Formula & System & Method & Remark & EB(Zn 2p3/2) (adsorbate-free surface E_vac = 0, calibrated to one experimental line) [eV] \\
\hline
bare wurtzite ZnO(10-10) & surface Zn atom (bonded to 3 O, and to C of the adsorbate; 0.3 Å above the adsorbate-free surface's top heavy atom; one of 2 alike) beside the adsorbed product of the step AlMe2* → AlMe* + Me* (earlier: AlMe3 monomer dissociates at its bond to Me), coverage 0.75 per nm² & PBEsol ΔSCF on r²SCAN+rVV10 geometries & its lab check passed, but had no case like this; its calibration, in a metal, may not carry over; the product may have lower forms & 1026.09 \\